Task: estimate the PBEsol on r2SCAN+rVV10 geometries result for a free-standing (110) film of 3 cation layers cut from polar orthorhombic (Pca21) Hf0.5Zr0.5O2 (polar axis c, Hf and Zr in alternate planes, bare) (remark: not checked against measurements).
Answer: polymorph energy of the bulk from which the slab was cut, measured from the monoclinic (P21/c) bulk 55.8 meV per cation

Task: estimate the one-shot HSE06 on r2SCAN+rVV10 orbitals and geometries result for a Pca2_1 ZrO₂ (101) slab in vacuum (8 cation layers) (bulk P along [001], H₂O surface density of 5 per 37 Å² on each of the two faces) (remark: not checked against measurements).
Answer: polymorph energy of the bulk from which the slab was cut, measured from the monoclinic (P21/c) bulk 62.4 meV per cation

Task: estimate the LDA on r2SCAN+rVV10 geometries result for a t-HfO₂ (100) slab in vacuum (P42/nmc, 8 cation layers) (hkl in the 3.6 × 3.6 × 5.2 Å cell setting, O → 2 F substitution at a coverage of 3 per 37 Å² on each surface) (remark: not checked against measurements).
Answer: polymorph energy of the bulk from which the slab was cut, measured from the monoclinic (P21/c) bulk 114.6 meV per cation